First-principles data

formula & symmetry & method & result \\
\hline
MoB2O6 & C2 & r2SCAN & bulk/shear modulus ratio 1.50; longitudinal speed of sound 5.63 km s⁻¹; S-wave velocity VS 3.35 km s⁻¹; average sound velocity 3.71 km s⁻¹; Debye temperature (ΘD) 500 K; amorphous limit of the lattice thermal conductivity 1.4 W/(m·K) \\
La2MnPt4Ge3 & P-4m2, No. 115 & r2SCAN & orbital-resolved DOS at EF for La 5d (eV⁻¹ per La atom) 0.58; orbital-resolved DOS at EF for La 4f (eV⁻¹ per La atom) 0.069; orbital-resolved DOS at EF for Mn 3d (eV⁻¹ per Mn atom) 0.31; orbital-resolved DOS at EF for Pt 5d (eV⁻¹ per Pt atom) 0.27; orbital-resolved DOS at EF for Ge 4s (eV⁻¹ per Ge atom) 0.030; orbital-resolved DOS at EF for Ge 4p (eV⁻¹ per Ge atom) 0.33 \\
La2MnVO6 & P21/c, No. 14 & r²SCAN+U & calculated density 6.38 g/cc \\
LaIrGe2 & Cmcm, No. 63 & r2SCAN & nearest-neighbour Ir–Ge distance 2.41 Å; nearest-neighbour La–Ge distance 3.28 Å \\